Simulation summary

α-cristobalite SiO2(101) surface with 4.9 single silanol groups per nm², C atom (in C6H14NSi; bonded to 2 H, N and C; one of 2 alike) of the adsorbed product of the step O-H* + SiMe3(NC4H8) → O-SiMe2(NC4H8)* + CH4, coverage = 0.61/nm2 by r2SCAN ΔSCF on r2SCAN+rVV10 geometries (remark: its lab check passed, but had no case like this; the product may have lower forms) => binding energy E_b of the carbon 1s level with respect to the vacuum level of the surface without adsorbates (calibrated to one measured line) 291.09 eV